{"formula": "isolated slab with 6 metal-atom layers built from bulk antipolar Pbca Hf0.5Zr0.5O2 in the (010) orientation", "case": "indexed with a = 10.0 Å, b = 5.2 Å, c = 5.1 Å, Hf and Zr on alternating planes, each surface with 2 NH in place of O per 51 Å²", "xc": "r2SCAN+rVV10", "remark": "not checked against measurements; sensitive to the arrangement of H", "mean bond distance from O to its 3 nearest-neighbor cations at the surface where the vacuum level is lower [angstrom]": 2.09, "avg. O Bader charge (bound to 3 cations, lower-E_vac face) [e]": -1.33, "mean bond distance from O to its 4 nearest-neighbor cations at the surface where the vacuum level is lower [angstrom]": 2.26, "avg. O Bader charge (bound to 4 cations, lower-E_vac face) [e]": -1.38}